With PBEsol, we obtain for EuZrO2Cl2 (P4mm) a mean atomic volume of 17 Å³/atom.